Computed values

Al$_{5}$P$_{4}$As (#82) | r²SCAN (remark: doubtful: it includes the strain energy of another functional's geometry) | energy of formation -0.7 eV/atom
Tl$_{3}$AsSeS$_{2}$ (#8) | PW91 (remark: doubtful: it includes the strain energy of another functional's geometry) | energy of formation -0.3 eV/atom